DFT results

Task: estimate the HSE result for Ca3B2S6 in C2/c.
Answer: electronic permittivity 4.47, refractive index 2.11, birefringence 0.203, reflectance below the gap 0.128 and electronic polarisability 29.2 Å³ per formula unit

Task: estimate the r²SCAN result for BaSr2Si3O9 in P-1 (at 300 K).
Answer: cubic forces at classical thermal displacements percent of harmonic 14, four phonon percent of heat carrying phonons scattering 11 and tunnelling percent of conductivity 21